hybrid DFT (HSE06) gives TlAlGeO₄ [P31c, trigonal] a calculated least direct gap of 5.29 eV, a calculated band gap with spin-orbit coupling of 5.05 eV and a calculated least direct gap with spin-orbit coupling of 5.10 eV.
DFT (r2SCAN) predicts that Ga₂Al₄O₉ [P3̄c1, trigonal] has an electrons per atom (filled shells, Ga 4s) of 0.5, a band centre from the valence band top (filled shells, Ga 4s) of -5.69 eV, an electrons per atom (filled shells, Ga 4p) of 0.8, a band centre from the valence band top (filled shells, Ga 4p) of -3.66 eV, an electrons per atom (filled shells, Al 3p) of 0.7 and a band centre from the valence band top (filled shells, Al 3p) of -3.61 eV.